DFT results

Nb1 O3 Sr1 (130) (Imma) was studied in r2SCAN meta-GGA, where its surface energy γ equals 1.4 J m⁻².

Within r2SCAN meta-GGA, the (110) surface of SrAl2O4 (C2) is found to have a surface energy γ of 1.4 J m⁻².

Within r2SCAN meta-GGA, O5 P2 (0001) (P321) is found to have a surface energy γ of 0.5 J m⁻².

Within r2SCAN meta-GGA, Cu6 Ga6 Zr1 (031) (Immm) is found to have a surface energy γ of 1.5 J m⁻².

Within r2SCAN meta-GGA, the (151) surface of Ta2W2B (Cmcm) is found to have a surface energy γ of 3.6 J m⁻².

Au1 Ge2 Ir9 Sb8 Zr10 (15-1) (Cm) was studied in r2SCAN+rVV10 (remark: may be polar), where its surface energy γ equals 2.0 J m⁻².

O9 Pb3 Sb4 (01-12) (R3c) was studied in r2SCAN meta-GGA, where its surface energy γ equals 0.3 J m⁻².

Within r2SCAN+U, K2 O7 V2 Zn1 (001) (P4<sub>2</sub>/mnm) (remark: may be polar) is found to have a surface energy γ of 1.3 J m⁻².

Within r2SCAN meta-GGA, ordered In<sub>0.5</sub>Ga<sub>0.5</sub>S (01-18) (R3m) (remark: may be polar) is found to have a surface energy γ of 0.5 J m⁻².

Within r2SCAN+rVV10, In1 Sb1 Te1 (001) (Pnma) is found to have a surface energy γ of 0.2 J m⁻².

B2 Fe1 Y1 (101) (Pnma) was studied in r2SCAN meta-GGA, where its surface energy γ equals 1.6 J m⁻².

Within r2SCAN meta-GGA, the (001) surface of CaLaAgSeS2 (Imm2) is found to have a surface energy γ of 0.5 J m⁻².

Within r2SCAN meta-GGA, Hf2 Os4 Sc1 Zr1 (312) (I4/mmm) is found to have a surface energy γ of 3.0 J m⁻².

Within r2SCAN meta-GGA, Cs1 Fe2 Te2 (112) (Cmmm) (remark: perhaps lowered by a distortion) is found to have a surface energy γ of 0.4 J m⁻².

Co1 Fe1 Si2 (02-21) (R3) was studied in r2SCAN meta-GGA, where its surface energy γ equals 2.4 J m⁻².

Within r2SCAN+rVV10, the (021) surface of Bi2PTe3I2Br (Cm) is found to have a surface energy γ of 0.4 J m⁻².

Within r2SCAN meta-GGA, Cl1 F1 Ge1 (210) (P2<sub>1</sub>3) is found to have a surface energy γ of 0.0 J m⁻².

The (0001) surface of Y2InZrN2 (P63/mmc) was studied in GGA-PBEsol, where its surface energy γ equals 1.4 J m⁻².

Within r2SCAN+rVV10, the (111) surface of Pb3Bi2Te6 (Fddd) is found to have a surface energy γ of 0.4 J m⁻².

As8 Be1 Cd2 Zn1 (1-10) (P-1) was studied in r2SCAN+rVV10, where its surface energy γ equals 0.5 J m⁻².

O9 Te3 Tl4 (11-20) (P3<sub>1</sub>) was studied in r2SCAN meta-GGA (remark: perhaps lowered by a distortion), where its surface energy γ equals 0.3 J m⁻².

Within r2SCAN meta-GGA, CoSb<sub>3</sub> skutterudite (100) (spin-restricted) (remark: may be polar) is found to have a surface energy γ of 0.9 J m⁻².

B4 Cs5 O12 Sc2 Tl1 (0001) (P-3m1) was studied in r2SCAN meta-GGA (remark: may be polar), where its surface energy γ equals 0.3 J m⁻².

Within r2SCAN+D4, the (21-30) surface of α-Zr (P63/mmc) is found to have a surface energy γ of 1.9 J m⁻². Measurements on Zr (α (hcp), P63/mmc) find a mean surface energy of 1.9 J/m².